First-principles data

amorphous oxide of In and Ga in the atomic ratio 3:1, In atom (bonded to 5 O at 2.08 to 2.18 Å), quenched structure 4, no defects; HSE06 on r2SCAN geometries (remark: such values missed their lab check, which had only other elements; a learned potential made the glass); quadrupole coupling C_Q of ¹¹⁵In: 196 MHz
amorphous InGaZnO4, In atom (bonded to 5 O; 3.82 Å from the defect) at interstitial H (charge -1; as a hydroxyl; nearest metals Zn at 2.2 Å, Ga at 2.4 Å, Ga at 2.6 Å, In at 2.7 Å and Ga at 3.1 Å); LAK on r2SCAN geometries (remark: such values missed their lab check, which had only other elements; a learned potential made the glass; the structure isn't a minimum in HSE06; metals trap two of the electrons, and in HSE06 such forms are almost never as stable as charge +1; includes a lasting rearrangement of the glass); quadrupole coupling C_Q of ¹¹⁵In: -61 MHz
amorphous In-Ga-Zn oxide (In:Ga:Zn = 2:1:3), In atom (bonded to 5 O; 2.84 Å from the defect) at interstitial H (charge -1; as a hydroxyl; nearest metals In at 2.5 Å, Zn at 2.7 Å, In at 2.8 Å, In at 2.8 Å and In at 3.1 Å); r2SCAN meta-GGA (remark: such values missed their lab check, which had only other elements; a learned potential made the glass; it may ionize in a larger cell; metals trap two of the electrons, and in HSE06 such forms are almost never as stable as charge +1; includes a lasting rearrangement of the glass); quadrupole coupling C_Q of ¹¹⁵In: 136 MHz; field-gradient asymmetry η: 0.48
amorphous In-Ga-Zn oxide (In:Ga:Zn = 3:1:2), In atom (bonded to 4 O; 3.66 Å from the defect) at interstitial H (charge -1; as H on metal; nearest metals Zn at 1.7 Å, Ga at 1.8 Å, In at 2.6 Å, Ga at 3.2 Å and Zn at 3.2 Å); r2SCAN meta-GGA (remark: such values missed their lab check, which had only other elements; a learned potential made the glass; usually not the lowest form at this charge); quadrupole coupling C_Q of ¹¹⁵In: 118 MHz; field-gradient asymmetry η: 0.50
amorphous oxide of In and Ga in the atomic ratio 1:1, In atom (with a share of the trapped electrons; neighbours O at 2.17, 2.21, 2.23 and 2.29 Å; nearest metal In at 2.87 Å; 1.83 Å from the defect) at an O vacancy (charge 0; the missing O was bonded to 2 In and 1 Ga; nearest metals In at 1.6 Å, In at 1.8 Å, Ga at 2.2 Å, Ga at 3.6 Å and Ga at 3.7 Å); HSE06 on r2SCAN geometries (remark: such values missed their lab check, which had only other elements; a learned potential made the glass); quadrupole coupling C_Q of ¹¹⁵In: -288 MHz; field-gradient asymmetry η: 0.68
amorphous In-Ga-Zn oxide (In:Ga:Zn = 1:1:4), In atom (bonded to 5 O; to 6 O without the defect; 2.29 Å from the defect) at an O vacancy (charge 0; the missing O was bonded to 1 In and 3 Zn; nearest metals Zn at 1.5 Å, Zn at 1.7 Å, Zn at 1.8 Å, In at 2.3 Å and Zn at 3.3 Å); LAK on r2SCAN geometries (remark: such values missed their lab check, which had only other elements; a learned potential made the glass); quadrupole coupling C_Q of ¹¹⁵In: -387 MHz
In2O3 (amorphous), In atom (bonded to 5 O; to 6 O without the defect; 4.00 Å from the defect) at interstitial H (charge -1; as a hydroxyl; nearest metals In at 2.6 Å, In at 2.7 Å, In at 2.7 Å, In at 2.8 Å and In at 2.9 Å); HSE06 on r2SCAN geometries (remark: such values missed their lab check, which had only other elements; a learned potential made the glass; it may ionize in a larger cell; metals trap two of the electrons, and in HSE06 such forms are almost never as stable as charge +1); quadrupole coupling C_Q of ¹¹⁵In: 120 MHz
amorphous In-Ga-Zn oxide (In:Ga:Zn = 2:3:1), In atom (with a share of the trapped electrons; neighbours O at 2.10, 2.14, 2.25 and 2.41 Å; nearest metal Ga at 2.60 Å; 4.86 Å from the defect) at interstitial H (charge -1; as a hydroxyl; nearest metals Ga at 2.5 Å, In at 2.5 Å, Ga at 2.6 Å, Ga at 3.0 Å and Ga at 3.0 Å); LAK on r2SCAN geometries (remark: such values missed their lab check, which had only other elements; a learned potential made the glass; it may ionize in a larger cell; metals trap two of the electrons, and in HSE06 such forms are almost never as stable as charge +1); quadrupole coupling C_Q of ¹¹⁵In: -332 MHz; field-gradient asymmetry η: 0.07